Calculated properties

We ran transition-state theory on HSE06-D3(BJ)//r²SCAN+rVV10 on TiBr4 adsorbed on a-SiO2 (4.1 OH/nm²) (1.45 nm² supercell) (remark: not checked against measurements; one patch of a glass that a learned potential made; the reference surface relaxed to a lower form; the slab has a lower form) and found that its Arrhenius activation energy of molecular desorption (250 °C) is 0.77 eV, its log10 of the rate constant of molecular desorption in s⁻¹ (150 °C) is 8.2, its log10 of the rate constant of molecular desorption in s⁻¹ (250 °C) is 10.0, its log10 of the rate constant of molecular desorption in s⁻¹ (350 °C) is 11.1 and its log10 of the rate constant of molecular desorption in s⁻¹ (450 °C) is 12.0.
When an In atom (neighbours O at 2.11, 2.13, 2.18, 2.22, 2.27 and 2.36 Å; nearest metal In at 3.07 Å; 4.39 Å from the defect) at an O vacancy holding one H (charge 0; as H on metal; the missing O was bonded to 2 In, 1 Ga and 1 Zn; nearest metals In at 1.7 Å, In at 1.8 Å, Ga at 2.5 Å, Zn at 2.6 Å and Zn at 3.2 Å) in amorphous mixed oxide of indium, gallium and zinc in the atomic proportions 2:1:3 is calculated with r²SCAN (remark: a learned potential made the glass; this form is never the stable one in HSE06), the net s spin on the atom (in its PAW sphere) is -0.001 electrons, the net p spin on the atom (in its PAW sphere) is -0.001 electrons and the net d spin on the atom (in its PAW sphere) is 0.000 electrons.
When the lutetium–hafnium neutral-atom pair in isolation (lowest state found, impact parameter b = 0, vs. E_cm) is calculated with scalar-relativistic ωB97M-V (remark: not checked against measurements; lacks spin-orbit coupling, which matters here), the distance of closest approach (at 1 eV) is 2.105 Å, the distance of closest approach (at 3 eV) is 1.963 Å, the distance of closest approach (at 10 eV) is 1.709 Å, the distance of closest approach (at 30 eV) is 1.465 Å and the distance of closest approach (at 100 eV) is 1.195 Å.
We ran DD-PBE0 on V_O in a-InGaZnO4 (cooling rate 3 K/ps) (N = 168 atoms, sample 6) (remark: a learned potential made the glass; not checked against measurements) and found that its transition level below conduction band (+2/0, between each charge's most stable site) is 0.10 eV.
We ran LAK + Boltzmann transport with a constant relaxation time on CuNb4Si [P4/mcc, #124] (after r2SCAN structural relaxation) (remark: the same calculation in r2SCAN missed its lab check on Hall coefficients for a constant mean free path; the mean Hall coefficient's sign depends on the scattering that is assumed; so anisotropic that a polycrystal's value can lie far from the mean) and found that its ordinary weak-field Hall coefficient at 295 K (negative if electron-like) (field along a) is -3.25 ×10⁻¹⁰ m³/C, its ordinary weak-field Hall coefficient at 295 K (negative if electron-like) (field along c) is 0.607 ×10⁻¹⁰ m³/C and its ordinary weak-field Hall coefficient at 295 K (negative if electron-like) (averaged over directions) is -1.96 ×10⁻¹⁰ m³/C.
When the gas-phase reaction WF4 → WF3 + F is calculated with PBE0-D3(BJ), the reaction enthalpy at 298 K is 491.3 kJ/mol and the reaction entropy at 298 K and 1 bar is 146 J/(mol K).
We ran r²SCAN-D4//PBE0-D3(BJ) on gaseous NiCl2 and found that its energy of the broken-symmetry singlet relative to the triplet is 55.9 kJ/mol.
When a Zn atom (bonded to 4 O at 1.96 to 2.07 Å) in amorphous mixed oxide of indium, gallium and zinc in the atomic proportions 5:1:3 (melt-quench model no. 3, without defects) is calculated with r²SCAN (remark: such values missed their lab check; a learned potential made the glass), the quadrupole coupling C_Q of ⁶⁷Zn is 11.5 MHz and the field-gradient asymmetry η is 0.84.
When NiLaC2 [Amm2, #38] (r2SCAN-relaxed structure, a < b < c) is calculated with r²SCAN + spin-orbit coupling + Boltzmann transport with a constant relaxation time (remark: the same calculation in r2SCAN missed its lab check on Hall coefficients for a constant mean free path; a component's sign depends on the scattering that is assumed; so anisotropic that a polycrystal's value can lie far from the mean), the ordinary weak-field Hall coefficient at 295 K (negative if electron-like) (field along a) is 5.08 ×10⁻¹⁰ m³/C, the ordinary weak-field Hall coefficient at 295 K (negative if electron-like) (field along b) is -0.258 ×10⁻¹⁰ m³/C, the ordinary weak-field Hall coefficient at 295 K (negative if electron-like) (field along c) is -0.725 ×10⁻¹⁰ m³/C and the ordinary weak-field Hall coefficient at 295 K (negative if electron-like) (averaged over directions) is 1.36 ×10⁻¹⁰ m³/C.
When gaseous SiHCl (name: chlorosilylene) is calculated with ωB97M-V//ωB97X-D3(BJ), the Si 3p share of the extra electron's orbital in the relaxed anion is 92 %, the Cl 3p share of the extra electron's orbital in the relaxed anion is 7 % and the root-mean-square radius of the extra electron's orbital in the relaxed anion is 2.0 Å.
We ran r²SCAN on polar o-phase HfO2 with Si on 6.25% of cation sites, the dopants occupying neighbouring cation planes one after another, perpendicular to the Pca2_1 c axis (Hf30Si2O64 cell at zero stress, most favorable ferroelectric switching path found without constraints in 32 formula units) (remark: not checked against measurements) and found that its switching barrier is 18.1 meV per formula unit.
We ran rev-vdW-DF2 on adsorbed CH3CCH2 on Cu(111) and found that its net Bader charge on the adsorbate is -0.34 e, its work function change on adsorption (one adsorbate per 0.9 nm²) is -0.55 eV and its highest harmonic wavenumber of the adsorbate is 2998 cm-1.
We ran HSE06-D3(BJ)//r²SCAN+rVV10 on the reaction NiI* + Cl* + HI(g) → NiI2* + HCl(g) at a top Ni atom (originally bonded to 5 Cl) on (10-14)-oriented NiCl2 surface (1.44 nm² surface cell) (remark: not checked against measurements) and found that its reaction energy of the ligand's uptake is -0.25 eV.
We ran transition-state theory on rev-vdW-DF2//r²SCAN+rVV10 on the reaction MoF6 → MoF5* + F* (with one of the surface's OH pulled off it and onto the Mo, so that the unit has no bond to the surface) on amorphous MoO3 surface bearing 4.1 OH groups per square nanometer, a model of the native oxide on Mo metal (surface cell area 1.46 nm², p = 10 Pa) (remark: this method missed its lab check on sticking probabilities; a product has no bond to the surface, and might desorb; from a constrained structure, not a true saddle; one patch of a glass that a learned potential made; with estimated vibrations) and found that its log10 of the reverse rate constant in s⁻¹ (250 °C) is 7.3.
We ran LC-ωPBE-D3(BJ)/SMD//B3LYP-D4 on Si-O scission by HF with HOAc (aqueous, SiO2 modeled as the cluster Si(OH)3-OSi(OH)3) (associative route in 1 M pre-associated etchant with 3 extra explicit solvent waters) (remark: this method missed its lab check; the change with temperature is unreliable) and found that its log10 of the Eyring rate per bond in s⁻¹ (80 °C, 1 mol/L of preassociated etchant) is 3.1.
When dissociative electron capture by gaseous Ti(SiCl3)Cl3 to give Ti(SiCl3)Cl2⁻ and atomic chlorine is calculated with ωB97M-V//ωB97X-D3(BJ) (remark: not checked against measurements), the thermochemical threshold energy at 0 K is 1.09 eV.
When the reaction Mo((CH3)3CN)2(N(CH3)2)2* → Mo(CH3C(CH2)(CH3)N)((CH3)3CN)(N(CH3)2)2* + H* on Mo(110) precovered with 4.6 NH per nm² (surface cell area 1.75 nm²) is calculated with RPBE//rev-vdW-DF2, the energy of the transition state relative to the gas-phase reactant is 1.90 eV and the energy of the transition state less that on the clean surface, both relative to the gas is 1.39 eV.
When the silicon–gallium neutral-atom pair in isolation (lowest-lying state found, measured from the free-atom dissociation limit) is calculated with scalar-relativistic Hartree-Fock (remark: not checked against measurements), the interaction energy (1.8 Å apart) is 1.896 eV, the interaction energy (2 Å apart) is -0.303 eV and the interaction energy (2.2 Å apart) is -1.225 eV.
When substitutional Tl on the Al site at the (111) intrinsic stacking fault in AlSb [F-43m, #216] (defect charge 0, its bulk site taken as zero) is calculated with HSE06 on r²SCAN geometries (VASP) (remark: not checked against measurements), the site energy (0.5 Å from the fault's middle towards the cation face, in hexagonal stacking) is -0.013 eV and the site energy (3.1 Å from the fault's middle towards the anion face, in hexagonal stacking) is -0.016 eV.
When a hafnium dopant on a silicon site in beta-Si3N4 [P63/m, #176] (most stable geometry for each charge state) is calculated with HSE (remark: not checked against measurements), the relaxation volume (charge -1, Fermi level at the valence band top) is 13.7 Å³ and the relaxation volume (charge -1, Fermi level at the conduction band bottom) is 11.5 Å³.
When polar orthorhombic (Pca21) Hf0.5Zr0.5O2 with Ca on 3.12% of the cation sites and compensating vacancies on 1.56% of the O sites ((001) film at -3% biaxial strain, one quasi-random Zr16Hf15CaO63 cell) is calculated with r²SCAN (remark: not checked against measurements), the lattice constant a is 5.111 Å, the lattice constant b is 4.904 Å and the lattice constant c is 5.203 Å.
We ran LAK on r²SCAN geometries on an O atom (bonded to 4 Zn; 3.55 Å from the defect) at interstitial H (charge +1; as a hydroxyl; nearest metals Zn at 2.3 Å, Zn at 2.4 Å, Zn at 2.5 Å, Zn at 2.6 Å and Zn at 2.7 Å) in a-In-Zn-O (cation ratio In:Zn = 1:3) (remark: such values missed their lab check; a learned potential made the glass) and found that its quadrupole coupling C_Q of ¹⁷O is 2.07 MHz.
When the neon–strontium neutral-atom pair in isolation (lowest state found, impact parameter b = 0, vs. E_cm) is calculated with scalar-relativistic CCSD(T) (remark: not checked against measurements), the distance of closest approach (at 1 eV) is 2.133 Å, the distance of closest approach (at 3 eV) is 1.826 Å, the distance of closest approach (at 10 eV) is 1.517 Å, the distance of closest approach (at 30 eV) is 1.225 Å, the distance of closest approach (at 100 eV) is 0.911 Å and the distance of closest approach (at 300 eV) is 0.684 Å.
We ran HSE06 on r²SCAN geometries on an O atom (bonded to 3 Ga; 2.91 Å from the defect) at interstitial H (charge -1; as H on metal; nearest metals Ga at 1.6 Å, Ga at 2.1 Å, Ga at 2.8 Å, Ga at 2.8 Å and Ga at 3.5 Å) in amorphous Ga2O3 (remark: such values missed their lab check; a learned potential made the glass; usually not the lowest form at this charge) and found that its quadrupole coupling C_Q of ¹⁷O is 4.98 MHz.